First-principles data

We ran PBEsol on the (11-20) ordered AlP0.5As0.5 surface (space group R3m) (9.9 Å thin film) and found that its VBM depth below vacuum is 5.49 eV. When the (11-20) GaAlInP3 surface (space group P3m1) (5.9 Å thin film) is calculated with PBEsol, the VBM depth below vacuum is 5.48 eV. When the (010) ordered Ge0.5Si0.5O2 surface (space group P21/c) (4.4 Å thin film) is calculated with PBE, the VBM depth below vacuum is 8.64 eV. When the (11-20) surface of CaGaAl2As (space group P3m1) (4.2 Å film) is calculated with PBE, the VBM depth below vacuum is 4.20 eV. We ran HSE06@PBE on a sheet of Al2SeS (space group R3m) (2 layers) (remark: doubtful) and found that its VBM depth below vacuum is 6.23 eV. We ran r²SCAN on a sheet of BN (space group P-6m2) (1 layer) and found that its VBM depth below vacuum is 6.06 eV. When a 2D sheet of Sc4SeTe2S3 is calculated with r²SCAN (remark: doubtful), the VBM depth below vacuum is 4.88 eV. We ran PBE on the (11-20) CuCrAsBr surface (space group R3m) (7.4 Å thin film) and found that its VBM depth below vacuum is 4.78 eV. When the (110) thortveitite-type indium disilicate surface (10.5 Å thin film) is calculated with PBEsol, the VBM depth below vacuum is 7.17 eV. When a 2D sheet of PbPTe3 (space group R-3) (1L) is calculated with rSCAN, the VBM depth below vacuum is 5.38 eV. We ran PBE on the (010) InAl2As3 surface (space group Imm2) (6.2 Å thin film) and found that its VBM depth below vacuum is 5.17 eV. We ran PBE on the (11-20) Cd2ZnTe3 surface (space group P3m1) (9.2 Å thin film) and found that its VBM depth below vacuum is 5.30 eV. When a neutral Te vacancy (site 4 of 6) in a sheet of BiSb3Te6 (20-atom cell) is calculated with PBE, the VBM depth below vacuum is 4.45 eV. We ran PBE on the (11-20) Pb3Sn2S2Se3 surface (space group R-3m) (6.4 Å thin film) and found that its VBM depth below vacuum is 4.24 eV. We ran PBE+D3(BJ) on a 2D sheet of WSSe (space group P-3m1) (3L) (remark: doubtful) and found that its VBM depth below vacuum is 5.17 eV. When the (11-20) In4AlP4As surface (space group R3m) (8.3 Å thin film) is calculated with PBE, the VBM depth below vacuum is 5.39 eV.